Computed values

clean Cu(111) surface, reaction HfCp(NMe2)3 → C11H22HfN3* + H* (by C-H scission; HfCp(NMe2)3 = (cyclopentadienyl)tris(dimethylamido)hafnium) at a full inhibitor layer of isopropanol (bound by iPrOH → C3H7O* + ½ H2; 3.4 per nm²), in-plane cell area 1.48 nm², pressure of the gas 10 Pa by transition-state theory on rev-vdW-DF2//r2SCAN+rVV10 (remark: not checked against measurements; a product has no bond to the surface, and might desorb; the inhibitors move aside, over an unknown barrier; with estimated vibrations) => log10 of the reverse rate constant in s⁻¹ at 250 °C 11.4
clean Mo(110) surface, reaction C8H20NSi* → CH2* + C7H18NSi* at a full inhibitor layer of butyl(dimethylamino)dimethylsilane (bound by SiMe2(nBu)(NMe2) → SiC8H20N* + ½ H2; 2.0 per nm²), A = 1.54 nm² per cell by transition-state theory on r2SCAN+rVV10 (remark: this method missed its lab check on layers' densities and losses; an unconfirmed saddle; the products may lie far above their lowest places; with estimated vibrations) => log10 of the reverse rate constant in s⁻¹ at 250 °C 7.6
bare TiN(100), reaction [C2H5S]* + MoCl5 → Cl* + [C2H5S]MoCl4* at a full inhibitor layer of diethyl disulfide (bound by Et2S2 → 2 C2H5S*; 2.8 per nm²), less one molecule per cell,, 1.78 nm² cell, gas at 10 Pa by transition-state theory on r2SCAN+rVV10 (remark: not checked against measurements; from a constrained structure, not a true saddle; in the adsorbed product the ligand only bridges to the surface; with estimated vibrations) => log10 of the reverse rate constant in s⁻¹ at 400 °C 11.8
bare W(110), reaction MoOF4 → MoF4* + O* at a full inhibitor layer of butanethiol (bound by BuSH → C4H9S* + ½ H2; 6.1 per nm²), less one molecule per cell,, 1.48 nm² cell, gas at 10 Pa by transition-state theory on rev-vdW-DF2//r2SCAN+rVV10 (remark: not checked against measurements; from a constrained structure, not a true saddle; the rate leaves out the wait in a deeper state, so may be far too fast; the reference layer relaxed to a lower form; the top may be a constrained point on the way into the layer; with estimated vibrations) => log10 of the reverse rate constant in s⁻¹ at 400 °C -2.3, log10 of the reaction probability per impingement at T = 400 °C 0.0
bare Ru(0001), reaction C6H9* + H2O → BuCCH + OH* at a full inhibitor layer of 1-hexyne (bound by BuCCH → C6H9* + ½ H2; 6.3 per nm²), 1.57 nm² cell, gas at 10 Pa by transition-state theory on rev-vdW-DF2//r2SCAN+rVV10 (remark: r2SCAN+rVV10 missed its lab check on layers' densities and losses; a higher saddle may lie on the way; a lower path may exist; other bonds change too) => log10 of the reverse rate constant in s⁻¹ at 250 °C 6.2
amorphous Al2O3 with 7.2 OH per nm², reaction O-H* + WCl5 → O-WCl4* + HCl at a full inhibitor layer of acetylacetone (enol) (bound by Hacac + OH* → C5H7O2* + H2O; 3.6 per nm²), less one molecule per cell,, 1.11 nm² cell, gas at 10 Pa by transition-state theory on r2SCAN+rVV10 (remark: not checked against measurements; a product has no bond to the surface, and might desorb; a surface atom is drawn up, over an unknown barrier; from a constrained structure, not a true saddle; one patch of a glass that a learned potential made; the slab has a lower form; the top may be a constrained point on the way into the layer; with estimated vibrations) => log10 of the reverse rate constant in s⁻¹ at 400 °C 5.2
OH-covered m-HfO2(-111) (terminal hydroxyls: 2.3 nm⁻², bridging hydroxyls: 2.3 nm⁻²), reaction O-H* + MoF6 → O-MoF5* + HF (with that O pulled off the surface), in-plane cell area 1.31 nm², pressure of the gas 10 Pa by transition-state theory on optB88-vdW//r2SCAN+rVV10 (remark: r2SCAN+rVV10 missed its lab check on sticking probabilities; a lower path may exist; with estimated vibrations) => log10 of the reverse rate constant in s⁻¹ at 250 °C 9.6, log10 of the reaction probability per impingement at T = 250 °C 0.0
θ-TaN(0001), with a full layer of NH in the places of the next N, reaction N-H* + MoO2Cl2 → N-MoOCl2(OH)*, in-plane cell area 0.89 nm², pressure of the gas 10 Pa by transition-state theory on rev-vdW-DF2//r2SCAN+rVV10 (remark: this method missed its lab check on sticking probabilities; a structure isn't fully relaxed; its electronic state is in doubt) => log10 of the reverse rate constant in s⁻¹ at 250 °C -0.6